Calculated properties

Mg dissolved in iridium monosilicide (space group No. 62) (rich limits set by the pure elements or spontaneous vacancies, ignoring other compounds) was studied in r²SCAN (remark: not checked against measurements), where its equilibrium activation energy of diffusion as an interstitial, from its most stable site (Ir-rich) equals 2.76 eV and its equilibrium activation energy of diffusion as an interstitial, from its most stable site (Si-rich) equals 3.60 eV. Within optB86b-vdW on r2SCAN geometries, Cd dissolved in tantalum heminitride (space group No. 162) (rich limits set by the pure elements or spontaneous vacancies, ignoring other compounds) (remark: not checked against measurements) is found to have an equilibrium activation energy of diffusion as an interstitial, from its most stable site (Ta-rich) of 6.53 eV and an equilibrium activation energy of diffusion as an interstitial, from its most stable site (N-rich) of 8.08 eV. Within RPBE on r2SCAN geometries, dissolved Cr in HfC (space group Fm-3m) (rich limits set by the pure elements or spontaneous vacancies, ignoring other compounds) (remark: not checked against measurements) is found to have an equilibrium activation energy of diffusion as an interstitial, from its most stable site (Hf-rich) of 5.60 eV and an equilibrium activation energy of diffusion as an interstitial, from its most stable site (C-rich) of 6.72 eV. Ir dissolved in tungsten silicide (space group No. 139) (rich limits set by the pure elements or spontaneous vacancies, ignoring other compounds) was studied in PBEsol on r2SCAN geometries (remark: not checked against measurements; may not be converged with the cell's size; this route is in doubt), where its equilibrium activation energy of diffusion as an interstitial, from its most stable site (W-rich) equals 6.83 eV and its equilibrium activation energy of diffusion as an interstitial, from its most stable site (Si-rich) equals 8.17 eV. Within r²SCAN, Be dissolved in tungsten hemicarbide (space group No. 162) (rich limits set by the pure elements or spontaneous vacancies, ignoring other compounds) (remark: not checked against measurements) is found to have an equilibrium activation energy of diffusion as an interstitial, from its most stable site (W-rich) of 3.08 eV and an equilibrium activation energy of diffusion as an interstitial, from its most stable site (C-rich) of 3.12 eV. Within RPBE on r2SCAN geometries, Nb dissolved in trimolybdenum silicide (space group No. 223) (rich limits set by the pure elements or spontaneous vacancies, ignoring other compounds) (remark: not checked against measurements) is found to have an equilibrium activation energy of diffusion as an interstitial, from its most stable site (Mo-rich) of 8.72 eV and an equilibrium activation energy of diffusion as an interstitial, from its most stable site (Si-rich) of 9.13 eV.